First-principles data

HSE06 gives the (331) surface of cubic HfO2 (Fm-3m) (ending in O over Hf, from the bulk band edges) an ionization potential of 6.77 eV. r²SCAN predicts that the (100) face of AuInCr₄S₈ (F4̄3m) (terminated by half a layer of Au, with 2 S beneath, from the bulk band edges) has an ionization potential of 5.77 eV.